Within DFT-r2SCAN, neutral boron at an interstitial site in V2Pd2C in R-3m, no. 166 (35-atom simulation cell) is found to have a density of states within about 0.4 eV of the Fermi level of 0.807 states/eV per atom.
Within DFT-r2SCAN, a neutral carbon-site vacancy (site 1 of 5) in Si7C5 in Pm, no. 6 (48-atom simulation cell) is found to have a density of states within about 0.4 eV of the Fermi level of 0.172 states/eV per atom.
Within DFT-PBEsol, Ni2B in I4/mcm, no. 140 is found to have a density of states within about 0.4 eV of the Fermi level of 0.648 states/eV per atom.
Neutral interstitial iron in Y3Fe2Ge7 in P2/m, no. 10 (24-atom simulation cell) was studied in DFT-HSE06, where its density of states within about 0.4 eV of the Fermi level equals 0.321 states/eV per atom, its spin polarisation near the Fermi level equals -21.28 %, its net spin moment of the cell equals 9.815 μB and its largest spin moment on one atom equals 2.360 μB.
A platinum dopant on a copper site (site 3 of 3) in Y2Cu4SnGe3 in C222, no. 21 (site fraction 1/12) was studied in DFT-r2SCAN, where its density of states within about 0.4 eV of the Fermi level equals 0.309 states/eV per atom.
A neutral tellurium-site vacancy (site 1 of 4) in In4GaTe4Se in Imm2, no. 44 (30-atom simulation cell) was studied in DFT-HSE06, where its density of states within about 0.4 eV of the Fermi level equals 0.330 states/eV per atom.
A thallium dopant on an indium site in MgRh3In2 in P4/mmm, no. 123 (site fraction 1/8) was studied in DFT-r2SCAN, where its density of states within about 0.4 eV of the Fermi level equals 0.275 states/eV per atom.
A neutral germanium-site vacancy in Sc2GeSe in R-3m, no. 166 (28-atom simulation cell) was studied in HSEsol, where its density of states within about 0.4 eV of the Fermi level equals 0.211 states/eV per atom.
A germanium dopant on a silicon site in LaRu2Si2N in I4/mmm, no. 139 (doped with 5.56% germanium) was studied in r²SCAN+SOC, where its density of states within about 0.4 eV of the Fermi level equals 0.333 states/eV per atom.
Within N12, rock-salt InP in Fm-3m is found to have a density of states within about 0.4 eV of the Fermi level of 0.475 states/eV per atom.
Within DFT-PBEsol, a rubidium dopant on a barium site (10-fold site) in Ba2RhPdGa in P4/nmm, no. 129 (doped with 25% rubidium) is found to have a density of states within about 0.4 eV of the Fermi level of 0.445 states/eV per atom.
Within HISS, Ti2Pd2Au2InAl in P-4m2, no. 115 is found to have a density of states within about 0.4 eV of the Fermi level of 0.401 states/eV per atom.
Neutral antisite hafnium on the zirconium sublattice in Hf4ZrN4 in I4/m, no. 87 (36-atom simulation cell) was studied in DFT-HSE06, where its density of states within about 0.4 eV of the Fermi level equals 0.317 states/eV per atom.
MoP in P-6m2 was studied in DFT-HSE06, where its density of states within about 0.4 eV of the Fermi level equals 0.304 states/eV per atom.
HfRh2Co in P4/mmm was studied in DFT-PBEsol (remark: doubtful: it relaxed to a cell whose proportions differ from the given one's by over 8%), where its density of states within about 0.4 eV of the Fermi level equals 1.178 states/eV per atom, its spin polarisation near the Fermi level equals -11.83 % and its largest spin moment on one atom equals 0.399 μB.
HfZrB4 in P6/mmm, no. 191 was studied in rev-vdW-DF2, where its density of states within about 0.4 eV of the Fermi level equals 0.094 states/eV per atom.
Within DFT-PBEsol, a beryllium dopant on an iron site in Fe2O3 in R-3c, no. 167 (doped with 25% beryllium) is found to have a density of states within about 0.4 eV of the Fermi level of 0.535 states/eV per atom, a spin polarisation near the Fermi level of -73.78 %, a net spin moment of the cell of 4 μB and a largest spin moment on one atom of 1.381 μB.
Within DFT-r2SCAN, a neutral Cu vacancy in Ca5Cu2Cd in I4/mcm (32-atom cell) is found to have a density of states within about 0.4 eV of the Fermi level of 0.704 states/eV per atom.
A neutral nickel-site vacancy in Fe6NiGaN2 in Fm-3m, no. 225 (40-atom simulation cell) was studied in r²SCAN+rVV10, where its density of states within about 0.4 eV of the Fermi level equals 0.727 states/eV per atom, its spin polarisation near the Fermi level equals -68.93 %, its net spin moment of the cell equals 61.26 μB and its largest spin moment on one atom equals 2.502 μB.
Within DFT-r2SCAN, Sc4Pt2CuZn in C2/m, no. 12 is found to have a density of states within about 0.4 eV of the Fermi level of 0.575 states/eV per atom.
Within DFT-HSE06, a lead dopant on an indium site (11-fold site) in ZrPtIn5 in P4/mmm, no. 123 (site fraction 1/20) is found to have a density of states within about 0.4 eV of the Fermi level of 0.378 states/eV per atom.
Ta2MoCrN4 in P-6m2, no. 187 was studied in DFT-r2SCAN, where its density of states within about 0.4 eV of the Fermi level equals 0.456 states/eV per atom.
Within DFT-r2SCAN, an indium dopant on an antimony site in permingeatite (Cu3SbSe4) (site fraction 1/4) is found to have a density of states within about 0.4 eV of the Fermi level of 0.401 states/eV per atom.
Sr2FeGa3 in P63/mmc was studied in DFT-PBEsol (remark: not the ground state), where its density of states within about 0.4 eV of the Fermi level equals 0.730 states/eV per atom, its spin polarisation near the Fermi level equals -36.38 % and its largest spin moment on one atom equals 2.220 μB.
Within MS1, a neutral Rh interstitial in La2Rh4InSn3 in P-4m2 (30-atom cell) is found to have a density of states within about 0.4 eV of the Fermi level of 0.548 states/eV per atom.
Within HSE03, a neutral copper-site vacancy (next to 9 Cu, 2 La and 1 Ni) in LaNiCu11 in P-1, no. 2 (26-atom simulation cell) is found to have a density of states within about 0.4 eV of the Fermi level of 0.303 states/eV per atom.
Within r²SCAN+SOC, Pd is found to have a density of states within about 0.4 eV of the Fermi level of 1.742 states/eV per atom.
A neutral Fe vacancy in LiSr4Fe3O12 in Im-3m (40-atom cell) was studied in DFT (LDA), where its density of states within about 0.4 eV of the Fermi level equals 0.607 states/eV per atom, its spin polarisation near the Fermi level equals 18.83 %, its net spin moment of the cell equals 14.6 μB and its largest spin moment on one atom equals 2.349 μB.
Within DFT-HSE06, a neutral niobium-site vacancy (next to 7 Al, 5 Co and 4 Nb) in NbCoAl in Amm2, no. 38 (36-atom simulation cell) is found to have a density of states within about 0.4 eV of the Fermi level of 0.565 states/eV per atom.
Within optB88-vdW, RuWO5 in Amm2, no. 38 is found to have a density of states within about 0.4 eV of the Fermi level of 0.261 states/eV per atom.
Neutral antisite barium on the strontium sublattice in Ba2SrCa in F-43m, no. 216 (32-atom simulation cell) was studied in SG4, where its density of states within about 0.4 eV of the Fermi level equals 1.414 states/eV per atom.
Within DFT-PBEsol, Zr6BSb2 in P-62m is found to have a density of states within about 0.4 eV of the Fermi level of 0.490 states/eV per atom.